Simulation summary

crystal; system; theory; remark; energy relative to bulk rutile (P42/mnm) [meV per cation]; E_bulk(parent crystal) − E_bulk(rutile, P42/mnm) [meV per cation]
self-standing TiO2(111) film of 2 cationic layers derived from the bulk brookite structure; 9.2 x 5.4 x 5.1 Å reference cell for hkl, uncovered surfaces; one-shot HSE06 on r2SCAN+rVV10 orbitals and geometries; "not checked against measurements; these methods wrongly put other TiO2 phases below rutile"; 451.0; -42.7